Simulation summary

r²SCAN+rVV10 run on polar orthorhombic (Pca21) HfO2 with In on 6.25% of the cation sites and compensating vacancies on 1.56% of the O sites, (001) film at -2% biaxial strain, one quasi-random Hf30In2O63 cell finished: mean Born effective charge of In = 3.60 e, mean Born effective charge of Hf = 5.18 e, mean Born effective charge of O = -2.58 e
r²SCAN+rVV10 run on In-doped, O-deficient tetragonal ZrO2 (P42/nmc) with In on 6.25% of cation sites and compensating vacancies on 1.56% of O sites, fully relaxed Zr30In2O63 supercell, one special quasi-random structure finished: mean Born effective charge of In = 3.64 e, mean Born effective charge of Zr = 5.42 e, mean Born effective charge of O = -2.70 e